## cubic hafnium oxysulfide (P213)
DD-RSH-CAM with spin-orbit coupling results
computed bandgap: 4.25 eV

## matlockite-type lead bromofluoride
r2SCAN+rVV10 results
total magnetic moment per atom: 0.00 μ_B/atom

## Cu5Sc5O13 (P1)
r²SCAN results
crystal density: 4.69 g/cm^3
E_compound − E_competing phases: 59 meV atom⁻¹
cohesive energy: 5.70 eV per atom

## tetragonal KLiZnS2 (I-4m2)
r²SCAN results
computed bandgap: 3.11 eV

## CsCaBr3 (Pnma)
r2SCAN+rVV10 results
crystal density: 3.91 g/cm^3
cohesive energy: 3.74 eV per atom
expt.: CsCaBr3 (Pm-3m): density 3.72 g/cm³ (Eu2+-doped)

## orthorhombic TiMoPd6 (Pmm2)
r²SCAN results
total magnetic moment per atom: 0.00 μ_B/atom

## tetragonal Ga2TeS2 (I41md)
HSE results
cell volume per atom: 26.4 Å^3/atom

## hexagonal lanthanum heptatantalate (P-6c2)
r²SCAN results
cell volume per atom: 12.5 Å^3/atom

## orthorhombic NbNiB2 (Pnma)
r²SCAN results
formation enthalpy: -0.67 eV per atom

## Sc4N3 (R-3m), (01-18) surface
r²SCAN results
γ_surf: 1.36 J m-2

## Dy2MgSe4 spinel, neutral point defect Vac_Se, Se-rich
r²SCAN results
E_form: 4.80 eV

## monoclinic Sr2BiRuO6 (110) surface (C2/m)
HSE06, as a correction to r2SCAN+rVV10 results
remark: about 1.4 eV more on a face of like energy
HSE06-calculated ionization energy (IE): 3.79 eV
HSE06 electron affinity of the most stable surface: 2.56 eV